First-principles data

Mg3VRhO6 (R-3c)
functional: r2SCAN
net magnetization: 0.18 μ_B/atom

Re₂S₃Se (P3m1, trigonal)
functional: LDA
net magnetization: 0.00 μ_B/atom